Calculated properties

HSE06+SOC gives Si0.5Ge0.5 contacted by an amorphous Ti0.62(Si,Ge)0.38 film incorporating gallium on silicon site 4 (adjacent to 6 Ti, 2 Ge and 2 Si, sample 4) a segregation energy with respect to a bulk site of -0.43 eV and a ΔSBH for electrons of -0.02 eV.
r2SCAN gives the B dopant occupying Si site 3 in the amorphous Ti0.50Si0.50 contact film on Si (wide sample 8, neighboring atoms: 6 Ti and 1 Si) a volume increase due to the dopant of -6.71 Å³, a residual energy (dopant removed) of 0.0014 eV and a size of the volume change retained after the dopant is taken out of 0.23 Å³.